Calculated properties

Crystal	Space group	Functional	Result
Ti2NiPdCu2Ga2	P-4m2, #115	r2SCAN meta-GGA	first-neighbor distance r(Ti–Cu) 2.55 angstrom; first-neighbor distance r(Ti–Ni) 2.55 angstrom; first-neighbor distance r(Cu–Ga) 2.56 angstrom; first-neighbor distance r(Ni–Ga) 2.56 angstrom; first-neighbor distance r(Pd–Ga) 2.64 angstrom
Ti4Ir7Sn6	Im-3m, #229	r2SCAN meta-GGA	net magnetization 0.06 μB per atom
Rh2FeIn	P4/mmm	r2SCAN meta-GGA	absorptive part ε2 of the interband dielectric function averaged from 800 to 2500 nm 28
ordered Sr0.5Ca0.5At2	P2/m, #10	r2SCAN shifted to the HSE06 gap with spin–orbit coupling	refractive index for 589 nm light polarised parallel to the a-axis 2.20; index of refraction along b at a wavelength of 589 nm 2.23; refractive index for 589 nm light polarised parallel to the c-axis 2.23
ZnGaCr4Se8	F-43m, #216	r2SCAN meta-GGA	Vzz at the Zn nucleus 0.00 ×10²¹ V/m²; Vzz at the Ga nucleus 0.00 ×10²¹ V/m²; Vzz at the Cr nucleus -0.79 ×10²¹ V/m²; Cr quadrupolar asymmetry parameter ηQ 0.00; modulus of the chromium nuclear quadrupole coupling e²Qq/h 2.88 MHz; highest NQR transition frequency for Cr 1.44 MHz
KUSiO5(OH)	P2_1, #4	r2SCAN meta-GGA	volume 14.9 Å3/atom
YAlSn	Cmcm, #63	r2SCAN meta-GGA	CIELAB lightness 79; a* value 1; b* 0.00; chroma in the CIE L*a*b* colour space 1
Sr2Pd4AgGe3	P-4m2	r2SCAN meta-GGA	interband contribution to ε2 at 0.5 eV 67; interband contribution to ε2 at 0.75 eV 45; interband contribution to ε2 at 1 eV 29; interband contribution to ε2 at 1.25 eV 20; interband contribution to ε2 at 1.5 eV 16; interband contribution to ε2 at 2 eV 9.8
TlBa2LaCu2O7	Pmm2, #25	r2SCAN meta-GGA	theoretical minimum direct band gap 0.79 eV; theoretical band gap including spin-orbit coupling 0.37 eV
LaRh2Sn4	Pnma, #62	r2SCAN meta-GGA	volume 21.8 Å3/atom
BiMgS2Cl	C2/m, #12	r2SCAN meta-GGA	modulus of the chlorine nuclear quadrupole coupling e²Qq/h 9.77 MHz; highest NQR transition frequency for Cl 5.20 MHz
Au2GeBi	R-3m, #166	r2SCAN meta-GGA	DOS at EF with SOC 0.42 per eV per atom